Computed values

Compound  Space group  Theory  Remark  Result
HfSe3/HfNCl heterobilayer  -  r2SCAN+rVV10  -  E_bind 14.3 meV/Å^2; d_interlayer 3.46 Å; interfacial dipole shift 0.0416 eV
ZnS0.125Te0.875–MgS0.125Se0.875 heterointerface on a (001) CdS substrate  -  HSE06 + spin-orbit coupling  -  CBO (second layer − the first layer) -0.243 eV; VBO (first layer − the second layer) 1.88 eV; calculated band gap of the first layer 1.94 eV; calculated band gap of the second layer 3.58 eV
tetragonal Ca2ZnN2(001)/cubic BN(100) junction  -  r2SCAN+rVV10  -  ideal work of separation 4.53 J m⁻²; shortest interatomic distance across the interface 1.46 Å; interface dipole (ID) -4.34 eV
hexagonal C(0001)/TiO2(101) (I4_1/amd) interface, coincidence cell 2  -  r2SCAN+rVV10 with HSE06 band edges  this method failed a lab check: a barrier's change between two metals on one substrate  barrier height ΦBn 0.284 eV; barrier height ΦBp 3.31 eV
BaSnO3–LaSc0.25Y0.75O3 heterointerface on a (001) LaSc0.25Y0.75O3 substrate  -  a dielectric-dependent hybrid + spin-orbit coupling  -  VBO (first layer − the second layer) -0.330 eV; calculated band gap of the first layer 2.68 eV; calculated band gap of the second layer 6.61 eV
film of MoTa on a-ZrO2  -  DFT (r2SCAN)  a learned potential made the glass; this method failed a lab check: effective work function on HfO₂  effective work function of the metal on the dielectric 3.95 eV
cubic LaZn(110)/monoclinic HfZrO4(10-2) [ferroelectric hafnia (210)] interface  -  r2SCAN+rVV10 with HSE06 band edges  this method failed a lab check: a barrier's change between two metals on one substrate  barrier height ΦBn 1.07 eV; barrier height ΦBp 4.65 eV
C2/m Sr2Ru3O10(110) on P63/mmc MoTe2(0001)  -  r2SCAN+rVV10  -  shortest interatomic distance across the interface 2.76 Å; interface dipole (ID) 0.494 eV
orthorhombic CaPdCu4  Cmmm  DFT (r2SCAN)  -  net magnetic moment μ 0.00 Bohr magnetons per atom
hexagonal TlInS2(0001) on scheelite-type SrZnF4(112)  -  r2SCAN+rVV10 with HSE06 band edges  -  VBO (film − the substrate) 6.17 eV; CBO (film − the substrate) -0.705 eV
film of Bi3Au on a-HfO2  -  r2SCAN with HSE06 band edges  a learned potential made the glass; doubtful  barrier height ΦBp 3.52 eV
NaCl-type HoS(100)/tetragonal XeIF7(001) interface  -  r2SCAN+rVV10 with HSE06 band edges  this method failed a lab check: a barrier's change between two metals on one substrate; 4f levels left out  barrier height ΦBn 0.968 eV; barrier height ΦBp 3.73 eV